| formula | symmetry | case | method | remark | result |
|---|---|---|---|---|---|
| B4 ZnO | - | Cu_Zn-Liᵢ pair, charge +1, spin 1/2, about C1 symmetry, nucleus: O with 4 Zn at 1.96 to 1.98 Å, 4.79 Å from the atom with the most spin | r²SCAN on HSE06 geometries | - | oxygen-17 quadrupole coupling constant (QCC) 0.18 MHz; ∫(ρ↑ − ρ↓) dV over the atom's Voronoi cell 0.006 electrons |
| rutile TiO₂ | - | point defect Ir_Ti, charge +1, spin 1, about D2h symmetry, nucleus: O with 3 Ti at 1.88 to 1.99 Å, 5.39 Å from the atom with the most spin, mean of 4 alike | DD-PBE0 on HSE06 geometries | the sign means little, as η is near 1 | oxygen-17 quadrupole coupling constant (QCC) 1.50 MHz |
| 4H-SiC | No. 186 | O_C-Ti_Si pair, 4H polytype, charge -1, spin 1/2, on the hexagonal site of C and the quasi-cubic site of Si, about Cs symmetry, nucleus: O with 2 Si at 1.68 Å and 1 Ti at 2.04 Å, part of the defect, 2.04 Å from the atom with the most spin | DD-PBE0 on HSE06 geometries | the sign means little, as η is near 1 | oxygen-17 quadrupole coupling constant (QCC) 6.19 MHz |
| alpha-Al2O3 | R-3c | Bi on Al's site, charge +1, spin 1/2, about C3 symmetry, nucleus: O with 4 Al at 1.83 to 2.00 Å, 4.2 Å from the atom with the most spin, mean of 3 alike | DD-PBE0 on HSE06 geometries | the sign means little, as η is near 1 | oxygen-17 quadrupole coupling constant (QCC) -2.12 MHz |
| rutile SnO₂ | - | point defect Y_Sn, charge +1, spin 1, about C2v symmetry, nucleus: O with 2 Sn at 2.04 Å and 1 Y at 2.18 Å, 3.01 Å from the atom with the most spin, mean of 2 alike | HSE06 hybrid DFT | the sign means little, as η is near 1 | oxygen-17 quadrupole coupling constant (QCC) 4.70 MHz; asymmetry parameter of the electric-field-gradient (EFG) tensor 0.93 |
| MgO | No. 225 | point defect Sc_Mg, charge 0, spin 1/2, about D4h symmetry, nucleus: O with 6 Mg at 2.09 to 2.11 Å, 4.71 Å from the atom with the most spin, mean of 8 alike | r²SCAN on HSE06 geometries | a mean over unlike nuclei or directions; another electronic state than HSE06's; not a gapped ground state in this method | oxygen-17 quadrupole coupling constant (QCC) 0.11 MHz; ∫(ρ↑ − ρ↓) dV over the atom's Voronoi cell 0.001 electrons |
| monoclinic HfO₂ | - | C_O-Sn_Hf pair, charge +1, spin 1/2, on the O site with 3 Hf at a mean 2.08 Å, about C1 symmetry, nucleus: O with 1 C at 1.41 Å and 2 Hf at 2.13 to 2.22 Å, 1.41 Å from the atom with the most spin | HSE06 hybrid DFT | this charge is never the stable one; the sign means little, as η is near 1 | oxygen-17 quadrupole coupling constant (QCC) -7.98 MHz; asymmetry parameter of the electric-field-gradient (EFG) tensor 0.91 |
| HfSiO₄ | No. 141 | point defect Mn_Hf, charge 0, spin 3/2, about C2v symmetry, nucleus: O with 1 Si at 1.64 Å, 1 Mn at 2.10 Å and 1 Hf at 2.27 Å, 2.1 Å from the atom with the most spin, mean of 2 alike | r²SCAN on HSE06 geometries | - | oxygen-17 quadrupole coupling constant (QCC) -4.61 MHz; ∫(ρ↑ − ρ↓) dV over the atom's Voronoi cell 0.010 electrons |
| α-quartz SiO₂ | - | Ge_Si-Cuᵢ pair, charge +2, spin 1/2, about C1 symmetry, nucleus: O with 1 Si at 1.68 Å, 1 Ge at 1.78 Å and 1 Cu at 2.16 Å, 2.16 Å from the atom with the most spin | DD-PBE0 on HSE06 geometries | the sign means little, as η is near 1 | oxygen-17 quadrupole coupling constant (QCC) 5.59 MHz |
| m-ZrO₂ | - | Sr_Zr-Va_O pair, charge -1, spin 1/2, on the O site with 3 Zr at a mean 2.09 Å, about C1 symmetry, nucleus: O with 3 Zr at 2.07 to 2.15 Å, 2.15 Å from the atom with the most spin | HSE06 hybrid DFT | the sign means little, as η is near 1 | oxygen-17 quadrupole coupling constant (QCC) 0.81 MHz; asymmetry parameter of the electric-field-gradient (EFG) tensor 0.99 |
| beta-Ga₂O₃ | No. 12 | point defect S_O, charge +3, spin 1/2, on the O site with 3 Ga at a mean 1.91 Å, about C1 symmetry, nucleus: O with 3 Ga at 1.86 to 1.98 Å, 2.7 Å from the atom with the most spin | r²SCAN on HSE06 geometries | this charge is never the stable one | oxygen-17 quadrupole coupling constant (QCC) 3.75 MHz; ∫(ρ↑ − ρ↓) dV over the atom's Voronoi cell 0.087 electrons |
| ordered Hf₀.₅Zr₀.₅O₂ | No. 7 | point defect Zn_Hf, polar orthorhombic phase, Hf and Zr in alternate (001) planes, charge -1, spin 1/2, about C1 symmetry, nucleus: O with 2 Hf at 2.02 to 2.22 Å and 1 Zr at 2.17 Å, 2.59 Å from the atom with the most spin | r²SCAN on HSE06 geometries | this charge is never the stable one | oxygen-17 quadrupole coupling constant (QCC) 1.76 MHz; ∫(ρ↑ − ρ↓) dV over the atom's Voronoi cell 0.095 electrons |
| bixbyite In₂O₃ | No. 206 | Mg_In-N_O pair, charge +2, spin 1, on the In site with 6 O at a mean 2.19 Å, about C1 symmetry, nucleus: O with 1 N at 1.26 Å and 1 Mg at 2.16 Å, 1.26 Å from the atom with the most spin | r²SCAN on HSE06 geometries | - | oxygen-17 quadrupole coupling constant (QCC) -7.61 MHz; ∫(ρ↑ − ρ↓) dV over the atom's Voronoi cell 0.558 electrons |
| ZrSiO4 | I41/amd | vacancy of O next to a vacancy of O, charge -3, spin 1/2, about C1 symmetry, nucleus: O with 1 Si at 1.70 Å and 2 Zr at 2.10 to 2.20 Å, 3.8 Å from the atom with the most spin | HSE06 hybrid DFT | the sign means little, as η is near 1 | oxygen-17 quadrupole coupling constant (QCC) -2.53 MHz; asymmetry parameter of the electric-field-gradient (EFG) tensor 0.95 |
| sinoite (Si₂N₂O) | - | vanadium-for-Si substitution, charge -2, spin 3/2, about C1 symmetry, nucleus: O with 1 Si at 1.57 Å and 1 V at 1.92 Å, 1.92 Å from the atom with the most spin | r²SCAN on HSE06 geometries | - | oxygen-17 quadrupole coupling constant (QCC) -2.53 MHz; ∫(ρ↑ − ρ↓) dV over the atom's Voronoi cell 0.054 electrons |
| tetragonal SrTiO₃ | No. 140 | point defect Ag_Ti, charge -2, spin 1/2, about Ci symmetry, nucleus: O with 1 Ti at 1.76 Å, 1 Ag at 2.24 Å and 3 Sr at 2.50 to 3.01 Å, 2.24 Å from the atom with the most spin, mean of 2 alike | r²SCAN on HSE06 geometries | some of the distortion may be the host's own | oxygen-17 quadrupole coupling constant (QCC) -1.07 MHz; ∫(ρ↑ − ρ↓) dV over the atom's Voronoi cell 0.011 electrons |
| rutile GeO2 | P42/mnm | As on Ge's site next to N on O's site, charge +1, spin 1/2, about Cs symmetry, nucleus: O with 3 Ge at 1.87 to 1.91 Å, 2.69 Å from the atom with the most spin, mean of 2 alike | r²SCAN on HSE06 geometries | - | oxygen-17 quadrupole coupling constant (QCC) 7.69 MHz; ∫(ρ↑ − ρ↓) dV over the atom's Voronoi cell 0.020 electrons |
| bixbyite Y₂O₃ | - | Hf_Y-Zr_Y pair, charge +1, spin 1/2, on the Y site with 6 O at a mean 2.28 Å and the Y site with 6 O at a mean 2.28 Å, about C1 symmetry, nucleus: O with 1 Zr at 2.26 Å and 3 Y at 2.28 to 2.36 Å, 2.26 Å from the atom with the most spin | r²SCAN on HSE06 geometries | - | oxygen-17 quadrupole coupling constant (QCC) -1.65 MHz; ∫(ρ↑ − ρ↓) dV over the atom's Voronoi cell 0.014 electrons |